Computed values

tetragonal Pt₃CuZn₄ (space group I4/mmm) / r2SCAN meta-GGA / 5d orbital population per Pt atom (occupied states): 9.3 / occupied Pt 5d band center relative to the Fermi level: -3.59 eV / 3d orbital population per Cu atom (occupied states): 9.8 / occupied Cu 3d band center relative to the Fermi level: -3.19 eV / 3d orbital population per Zn atom (occupied states): 10 / occupied Zn 3d band center relative to the Fermi level: -7.59 eV
tetragonal Ti₅Ru (space group P4/mmm) / r2SCAN meta-GGA / formation energy: -0.23 eV atom⁻¹
tetragonal LaPt₃Ge (space group I4mm) / r2SCAN meta-GGA / maximum ρλ over the transport axes: 20.3 ×10⁻¹⁶ Ω m²
hexagonal Sc₃PdAl₃Si₂ (space group P6̄2m) / r2SCAN meta-GGA / CIELAB lightness L*: 78 / CIE 1976 a* coordinate: -1 / b*: 3 / metric chroma C*_ab: 3
tetragonal Ni₃In (space group I4/mmm) / r2SCAN meta-GGA / reflectance at 450 nm: 50 % / reflectance at 550 nm: 60 % / reflectance at 633 nm: 66 % / reflectance at 650 nm: 67 %
monoclinic C₈H₁₆N₂O₄ (space group P2₁) / r2SCAN+rVV10 / electron effective mass in a direction tilted 2 degrees from the a axis: 2.3 m_e / m_e* along b: 6.6 m_e / conduction-band effective mass at 2° from the normal to the (001) plane: 16 m_e
orthorhombic RhCu₅Al₆ (space group Cmmm) / r2SCAN meta-GGA / unscreened plasma energy of the conduction electrons: 5.17 eV / minimum unscreened plasma energy over polarizations: 4.79 eV / lowest volume plasmon energy E_p: 16.93 eV / −ε′/ε″ (633 nm): 0.09 / solar absorptivity of the opaque material: 35 % / T_vis of a 10 nm film: 15 %
Am5Ru2O12 (space group C2/m), 99Ru Mössbauer spectrum / r2SCAN meta-GGA / Ru isomer shift δ (vs. Ru metal): -0.33 mm/s / quadrupolar coupling constant at the Ru nucleus: 0.30 mm/s / main component V_zz of the EFG tensor at Ru: 3.88 ×10²¹ V/m² / ruthenium electric field gradient (EFG) asymmetry parameter: 0.52
orthorhombic ZnMnSnSe₄ (space group Imma) / r2SCAN meta-GGA / magnetic moment per atom: 0.00 Bohr magnetons per atom
orthorhombic CaLaRh₂Al₄ (space group Amm2) / r2SCAN meta-GGA / real part of the relative permittivity at 633 nm: -3.3 / imaginary part of the relative permittivity at 633 nm: 12
tetragonal InGeSbO₆ (space group P4₂nm) / r2SCAN meta-GGA / in-plane electron effective mass m*_ab: 0.25 m_e / electron mass parallel to the c-axis: 0.21 m_e
Ca3Pd2Si4 (space group C2/m) / r2SCAN meta-GGA / unscreened plasma energy of the conduction electrons: 3.67 eV / minimum unscreened plasma energy over polarizations: 1.87 eV / lowest volume plasmon energy E_p: 14.44 eV / solar absorptivity of the opaque material: 49 % / T_vis of a 10 nm film: 35 % / spectral width of the hyperbolic regime: 0.00 eV